We ran HSE06 on Zr-site Sc neighboring Zr-site Mg in monoclinic zirconia (most favourable atomic arrangement for each defect charge) (remark: not checked against measurements) and found that its lowest diagonal component of the elastic dipole tensor in its principal axes, for charge state -1 and a Fermi level at the valence band edge (positive if it swells the crystal) is -7.7 eV, its median eigenvalue of Pij for q = -1 and EF = Ev (positive = lattice expansion) is -5.1 eV and its largest principal value of the elastic dipole tensor in charge state -1 with the Fermi level at the VBM (positive for lattice expansion) is 4.6 eV. We ran HSE06 on Hf-site Ti neighboring Hf-site Mg in HZO [Pc, monoclinic] (atomically ordered alloy, global-minimum geometry for each charge state q) (remark: not checked against measurements) and found that its lowest diagonal component of the elastic dipole tensor in its principal axes, for charge state -2 and a Fermi level at the valence band edge (positive if it swells the crystal) is -4.5 eV, its median eigenvalue of Pij for q = -2 and EF = Ev (positive = lattice expansion) is 0.8 eV and its largest principal value of the elastic dipole tensor in charge state -2 with the Fermi level at the VBM (positive for lattice expansion) is 2.1 eV. When Si-site Ga neighboring O-site C in low quartz (silica) (most favourable atomic arrangement for each defect charge) is calculated with r2SCAN (remark: the supercell may bias an open shell's anisotropy; not checked against measurements), the lowest principal elastic dipole moment at charge 0 (positive sign: defect expands the lattice) is -13.1 eV, the P2 (q = 0), elastic dipole tensor eigenvalue with P1 ≤ P2 ≤ P3 (positive for expansion) is 0.6 eV and the largest principal value of the elastic dipole tensor in charge state 0 (positive for lattice expansion) is 16.0 eV. When P on Si's site next to interstitial H in ZrSiO4 [I41/amd] (in its lowest form at each charge) is calculated with DD-r2SCAN (remark: not checked against measurements), the lowest diagonal component of the elastic dipole tensor in its principal axes, for charge state -2 and a Fermi level at the valence band edge (positive if it swells the crystal) is 4.9 eV, the median eigenvalue of Pij for q = -2 and EF = Ev (positive = lattice expansion) is 8.1 eV and the largest principal value of the elastic dipole tensor in charge state -2 with the Fermi level at the VBM (positive for lattice expansion) is 27.5 eV.